Calculated properties

At the r²SCAN level, Ir4TaCa2Ge3 in P-4m2, #115 shows a V/N of 18.4 Å3/atom.

According to r2SCAN+U, NpFr2O4 in I4/mmm, #139 has a V/N of 21.5 Å3/atom.